Computed values

Task: estimate the MACE-MPA-0+D3(BJ) (machine-learned potential) result for YOI (space group R-3m, No. 166).
Answer: highest zone-center phonon frequency of the computed cell 458.5 cm⁻¹

Q: What does DFT-PBEsol give for GaAsSe3Te (space group P1, No. 1)?
A: The highest zone-center phonon frequency of the computed cell is 262.5 cm⁻¹.

Task: estimate the DFT-PBEsol result for SnZrO4 (space group Cmmm, No. 65).
Answer: highest zone-center phonon frequency of the computed cell 744.0 cm⁻¹

Q: What does DFT-r2SCAN give for InCuNiPd (space group P-1, No. 2)?
A: The highest zone-center phonon frequency of the computed cell is 231.3 cm⁻¹.